r²SCAN+rVV10 predicts that the cesium cadmium sulfide Cs2CdS2 (Ibam, No. 72) has a ρ_calc of 4.29 g/cc, a ΔE vs. competing phases of -37 meV per atom and a cohesive energy (E_coh) of 3.03 eV atom⁻¹.

r²SCAN+rVV10 gives tetragonal BiOCl (P4/nmm, No. 129) a formation energy from the elements of -1.50 eV atom⁻¹. Measurements on it find a formation enthalpy of -366.9 kJ/mol (tetragonal, 298 K).

r2SCAN gives the (001) surface of CaY2SnC (P4/mmm) a N adsorption energy with the functional used in this calculation of -2.54 eV.

r²SCAN+rVV10 gives the (111) surface of La-Ir compound LaIr (Cmcm, No. 63) an E_surf of 1.20 J/m².

r2SCAN gives CsPt3Tl5 (P6/mmm) a formation energy from the elements of -0.23 eV atom⁻¹.

r²SCAN+rVV10 gives ordered YOBr0.5Cl0.5 (P4mm, No. 99) a formation energy from the elements of -3.38 eV atom⁻¹.

r2SCAN predicts that the (112) surface of TiPdPt2 (P4/nmm) has a WF of 4.98 eV.

r²SCAN+rVV10 gives cubic double perovskite Ba2AgIO6 a ρ_calc of 6.73 g/cc, a ΔE vs. competing phases of -21 meV per atom and a cohesive energy (E_coh) of 4.35 eV atom⁻¹.

r²SCAN+rVV10 predicts that Th3SbO5 (P4/nmm, No. 129) has a net spin moment of 0.00 μB/atom.

r2SCAN predicts that TlZr2BI2 (P-3m1) has a cell volume per atom of 26.0 Å^3/atom.

HSE06 gives wurtzite ZnSe a calculated minimum direct band gap of 2.52 eV. When it is measured, the band gap is 2.8 eV (wurtzite, 0 K, direct).

r²SCAN+rVV10 predicts that Hg2Cd3 (P-3m1) has a cell volume per atom of 22.1 Å^3/atom.

r²SCAN+rVV10 gives the (01-12) surface of TbScCl6 (R-3) an E_ads of intact H2O with the calculation's own functional of -1.42 eV.

VASP (PBE) predicts that homoepitaxial Ge on Ge (strain +2.1%, As–Ga pairs inserted) (remark: positive if it keeps its carrier in the second material) has a VBO of -0.377 eV and a ΔEc of 0.377 eV.

HSE (33% exact exchange) defect energies in mass action gives ZnTe with 5% CdTe, doped with 10^19.3 cm⁻³ P, grown at 1000 °C with anion share 0.4 a base-10 logarithm of the hole concentration per cm³ of 19.30, a log10 of the number of compensating elementary charges per cm³ of 16.68 and a supersaturation of the dopant of -0.0408 eV.

Our DFT code (r²SCAN) predicts that a dielectric stack of 1.8 nm HfO2 over 0.5 nm SiO2 topped with HfN and containing 1 capping-plane strontium and 2 oxygen-plane nitrogen atoms has a gate-source threshold voltage of -0.0130 V, a log10 of the gate leakage current density of -1.39 A/cm² and a metal gate EWF of 4.18 eV.

the learned potential PET-MAD, at its own relaxed structure and not DFT's gives the Ti-Cd compound Ti3Cd2 (P-3m1, No. 164) a V0 (MLIP-relaxed structure) of 18.67 Å^3/atom, a ML-potential energy of formation for structures optimised with the same potential of 0.016 eV atom⁻¹ and a ΔE_MLIP vs. competing phases (all phases MLIP-relaxed) of 108 meV per atom.

r²SCAN+rVV10 gives the Pd-Pb compound Pd3Pb4 (P-3m1, No. 164) a formation energy from the elements of -0.20 eV atom⁻¹.

BEEF-vdW predicts that beta-MgPd3 has a cell volume per atom of 16.1 Å^3/atom.

r2SCAN gives the lanthanum ruthenium germanide LaRu2Ge2 (I4/mmm, No. 139) a ρ_calc of 8.58 g/cc, a ΔE vs. competing phases of -129 meV per atom, a cohesive energy (E_coh) of 5.59 eV atom⁻¹ and a density of states at the Fermi level of 0.38 per eV per atom.

Our DFT code (PBE, five facets) predicts that L1_2-ordered Rh3Ta with Ta richness of 0.15 has an avg. surface energy of 2.29 J/m², a work function spread of 315 meV and an average surface stress f of 2.10 N/m.

RPBE gives the (100) surface of Eu-Ni-Ga compound EuNi2Ga3 (Cmcm, No. 63) a C adsorption energy (RPBE) of 2.52 eV, an O adsorption energy (RPBE) of -1.28 eV and a DFT-RPBE ΔΔE_ads(C − O) of 3.81 eV.

VASP (PBEsol) gives Zn-doped CuInSe2 (10^18.5 cm⁻³) grown at 550 °C with an anion share of 1 and a Cu share of 1 (remark: a lower limit) a log₁₀ of the solubility C_sol in cm⁻³ of 21.50.

r2SCAN gives LaYSiI (P3m1) a net spin moment of 0.00 μB/atom.